Calculated properties

Calculations on AuNCO in Cmcm (under 8 GPa) with HSE06+D3 yield a conduction-band effective mass of 0.21 m_0.

With r²SCAN, we obtain for YBO2Se in Cmc21 (-1.2% uniaxial strain along [010]) a conduction-band effective mass of 1.11 m_0.

Calculations on C20H13Br2P in P-1 with rVV10 yield a conduction-band effective mass of 2.28 m_0.

Calculations on CsRb3Gd4S8 in R-3m with r²SCAN yield a conduction-band effective mass of 0.53 m_0.

With PBEsol+SOC, we obtain for Rb2LiCrH6 in P-3m1 a conduction-band effective mass of 1.44 m_0.

With mBJ, we obtain for Mg2Hf2SnO8 in C2/m a conduction-band effective mass of 0.63 m_0.

With r²SCAN, we obtain for KLaTi2O6 in C2/m (remark: doubtful) a conduction-band effective mass of 1.70 m_0.

Calculations on ZrSn4S7Se3 in P3m1 with r²SCAN+rVV10 yield a conduction-band effective mass of 0.54 m_0.

With HSE06, we obtain for Ga2Al2Te5Se in P1 a conduction-band effective mass of 0.24 m_0.

With TASK, we obtain for CuScTe2 in P-4m2 a conduction-band effective mass of 1.02 m_0.

With r²SCAN, we obtain for NaBrF2 in R-3m a conduction-band effective mass of 0.83 m_0.

With r²SCAN+D3(BJ), we obtain for C6H2F4O2 in P21/c (under 1.5 GPa) a conduction-band effective mass of 0.60 m_0.

Calculations on La2WO6 in Pmn21 with r²SCAN+rVV10 yield a conduction-band effective mass of 1.47 m_0.

With r²SCAN, we obtain for Na2MgZnF6 in R3 a conduction-band effective mass of 0.65 m_0.

Calculations on SrHfPb2O6 in F-43m with r²SCAN+rVV10 yield a conduction-band effective mass of 0.37 m_0.

With HSE06, we obtain for Rb2CaH4 in I4/mmm a conduction-band effective mass of 0.74 m_0.

With LDA, we obtain for Bi2Si2O7 in C2/m (+1% biaxial strain parallel to (001), zero out-of-plane strain) a conduction-band effective mass of 0.79 m_0.

With GGA-PBEsol, we obtain for niobium(V) oxide (Nb2O5) in C2/m (+3.38% shear, axes [100] and [010]) a conduction-band effective mass of 0.71 m_0. Measurements on Nb2O5 (α) find an electron mass of 4 m_e (oxygen-deficient, n-type, Seebeck effect).

Calculations on Mg2Ge2S3Se in R-3m with r²SCAN yield a conduction-band effective mass of 0.29 m_0.

With GGA-PBEsol, we obtain for H2CdF4 in C2/m (at 5 GPa) a conduction-band effective mass of 0.47 m_0.

With mBJ, we obtain for high-temperature hexagonal barium monoaluminate (+2.4% biaxial strain parallel to (0001), zero out-of-plane strain) a conduction-band effective mass of 0.51 m_0.

With GGA-PBEsol, we obtain for ScAl6BP8 in P3m1 a conduction-band effective mass of 0.21 m_0.

With HSE06, we obtain for LiAlSiGeO6 in P2 (+0.5% biaxial strain in the (010) plane) a conduction-band effective mass of 0.51 m_0.

Calculations on ordered In0.5Al0.5N in P3m1 with r²SCAN yield a conduction-band effective mass of 0.18 m_0.